First-principles data

## amorphous HfO2 surface bearing 6.7 OH groups per nm², reaction Hf(NMe2)4 → HfC8H24N4(H)* (in which the surface's O-H bond parts, with what it took from the surface in brackets; Hf(NMe2)4 = tetrakis(dimethylamido)hafnium) at a full inhibitor layer of hexafluoroacetylacetone (enol) (bound by Hhfac + OH* → C5HO2F6* + H2O; 2.5 per nm²), 1.19 nm² cell
optB88-vdW//r2SCAN+rVV10 results
remark: not checked against measurements; an unconfirmed saddle; one patch of a glass that a learned potential made
apparent activation energy relative to the separated reactants: -0.05 eV
activation barrier relative to the adsorbed state: 0.86 eV
ΔETS, inhibited minus uninhibited surface, each at its best site: 2.23 eV

## amorphous Al2O3 with 7.2 OH per nm², reaction O-[C4H12NSi]* + Ru(EtCp)2 → O-Ru(EtCp)* + [C4H12NSi]EtCp (Ru(EtCp)2 = bis(ethylcyclopentadienyl)ruthenium) at a full inhibitor layer of bis(dimethylamino)dimethylsilane (bound by SiMe2(NMe2)2 + H* → SiC4H12N* + C2H7N; 1.8 per nm²), less one molecule per cell,, 1.11 nm² cell
r2SCAN+rVV10 results
remark: not checked against measurements; a higher saddle may lie on the way; from a constrained structure, not a true saddle; one patch of a glass that a learned potential made; the slab has a lower form
apparent activation energy relative to the separated reactants: 3.08 eV
activation barrier relative to the adsorbed state: 4.25 eV